Simulation summary

orthorhombic yttrium tritelluride [Cmcm, orthorhombic] (under +1.5% shear between [010] and [001]) was studied in vdW-DF-C09, where its D(E) averaged from about 0.2 eV below to about 0.2 eV above E_F equals 0.240 states/eV per atom.
Within PET-OMat-S (machine-learned potential), monoclinic ordered NaTa0.5Nb0.5N2 [C2/m, monoclinic] is found to have a ΔE_f of -0.87 eV atom⁻¹.
A sheet of SnSSe was studied in PBE0@PBE (remark: doubtful), where its VBM depth below vacuum equals 7.06 eV.
Within vdW-DF-C09, orthorhombic Ga2B2N3Sb [Pmm2, orthorhombic] is found to have a D(E) averaged from about 0.2 eV below to about 0.2 eV above E_F of 0.130 states/eV per atom.
Within DFT (PBEsol), C14 ZrCr2 is found to have a ΔE_f of -0.02 eV atom⁻¹.
rhombohedral ordered ZnS0.25Se0.25Te0.5 [R3m, rhombohedral] was studied in PET-OMAD-S (machine-learned potential), where its Hill-averaged shear modulus G_H equals 26.65 GPa, its E_Hill equals 68.98 GPa, its elastic tensor component C11 equals 95.32 GPa, its elastic tensor component C12 equals 36.68 GPa, its elastic tensor component C13 equals 32.28 GPa and its elastic tensor component C33 equals 110.6 GPa.
Within non-SCC DFTB+LJ (tight binding), hexagonal boron nitride [P63/mmc, hexagonal] ((0001) plane strained biaxially by +3.6%, remaining dimensions unchanged) (remark: doubtful) is found to have a hole conductivity effective mass (directional harmonic mean) of 1.123 m_0.
Within DFT (PBEsol), KBiO3 [Pm-3m] (on the lattice of KNbO3) is found to have a bulk elastic modulus of 205 GPa.
Within DFT (PBE), rhombohedral lithium silver tantalum oxide LiAgTa2O6 [R3, rhombohedral] (-2% equibiaxial strain in (0001)) is found to have a unit-cell parameter a of 5.312 angstrom, a c-axis length of 14.20 angstrom, a crystal density of 8.221 g/cm3, a mean nearest-neighbour distance of 1.998 angstrom, a minimum first-shell coordination distance d_min of Ta of 1.940 angstrom and a maximum first-shell bond length around tantalum of 2.074 angstrom.
As measured, Si0.5Ge0.5 (alloy, amorphous) has an optical gap of 1.43 eV (film, hydrogenated a-Si,Ge:H, about 50 at.% Ge, magnetron sputtered, Tauc plot). Within GW (G0W0@PBE), SiGe [Pmma] (+1.8% shear strain between [010] and [100]) is found to have a theoretical bandgap of 0.74 eV.
Within GW (G0W0@PBE), rhombohedral ordered In0.5Al0.5P0.5As0.5 [R3m, rhombohedral] (-1.5% equibiaxial strain in (0001)) is found to have a theoretical bandgap of 1.30 eV.
Within PET-OMat-S (machine-learned potential), In3AlP2As2 [Amm2] (Amm2 order with 42% unlike pairs) is found to have an atomic volume of 26.4 Å³ per atom.
Within PET-OMAD-S (machine-learned potential), trigonal Ga3NPAs [P3m1, trigonal] is found to have a ΔE_f of -0.19 eV atom⁻¹.
Within DFT (PBE), a sheet of Hf3ZrSe8 is found to have a theoretical minimum direct band gap of 0.564 eV.
cubic Nb-W-Mo compound NbWMo2 [Fm-3m, cubic] was studied in PET-MAD-S 1.6 (machine-learned potential), where its Hill-averaged shear modulus G_H equals 95.91 GPa, its E_Hill equals 244.7 GPa, its elastic tensor component C11 equals 318.3 GPa, its elastic tensor component C12 equals 113.5 GPa, its elastic tensor component C44 equals 91.81 GPa and its Poisson's ratio (Hill) equals 0.276.
Experiment gives AgSbS2 (C2/c) a band gap of 1.7 eV (miargyrite). Within DFT (r2SCAN), α-silver antimony sulfide [C2/c, monoclinic] is found to have a theoretical bandgap of 1.59 eV.